Simulation summary

## Ag₂Sc (No. 139)
r²SCAN results
elastic constant (C11): 121 GPa
elastic constant (C12): 96.2 GPa
elastic constant (C13): 71.3 GPa
elastic constant (C33): 172 GPa
elastic constant (C44): 49.6 GPa
elastic constant (C66): 82.7 GPa

## NiO₇P₂ (No. 4)
r2SCAN+U shifted to the HSE06 gap results
refractive index at 589 nm (at 53° from c): 2.50
refractive index at 589 nm (along b): 3.27
refractive index at 589 nm (at 37° from a): 3.62

## Al₂CuNi₂PtTi₂ (No. 115)
r²SCAN results
interband ε2 (0.5 eV): 85
interband ε2 (0.75 eV): 36
interband ε2 (1 eV): 23
interband ε2 (1.25 eV): 19
interband ε2 (1.5 eV): 17
interband ε2 (2 eV): 13

## Mg₃Sn₂Sr (No. 12)
r²SCAN results
resistivity times mean free path along worst axis: 73.6 ×10⁻¹⁶ Ω m²